When the aqueous [Sn(C6H5O7)(OH)3]²⁻ ion (octahedral, singlet, ligand bound by 1 alcohol O and 2 carboxyl O, protonated at carboxyl O; ligand, in any protonation state: citrate) is calculated with ωB97M-V/SMD//B3LYP-D4 with no outer waters, the Wiberg bond order from Sn to the ligand's alcohol O is 0.44, the lowest Wiberg bond order from Sn to the ligand's carboxyl O is 0.35, the highest Wiberg bond order from Sn to the ligand's carboxyl O is 0.36, the lowest Wiberg bond order from Sn to hydroxide is 0.57 and the highest Wiberg bond order from Sn to hydroxide is 0.58.